Computed values

When the initial uptake of HfCl4 after the inhibitor iodoethane (100 Pa; a layer with a one-molecule gap in each cell wherever it stays) on bare W(110) versus amorphous Si3N4 with 4.3 NH2 and 4.3 NH per nm² (precursor at 10 Pa) is calculated with transition-state theory on r2SCAN+rVV10 (no better than guessing on published processes) (remark: this method missed its lab check on sticking probabilities; first steps on ideal surfaces, not a film's selectivity; one patch of a glass that a learned potential made; the slab has a lower form; this approach missed its lab check on selectivity; uptake on Si3N4 may be too high; uptake on W(110) may be too high), the log10 of the W(110)/Si3N4 uptake rate ratio at 150 °C is 0.0, the log10 of the W(110)/Si3N4 uptake rate ratio at 250 °C is 0.0 and the log10 of the W(110)/Si3N4 uptake rate ratio at 350 °C is -0.3.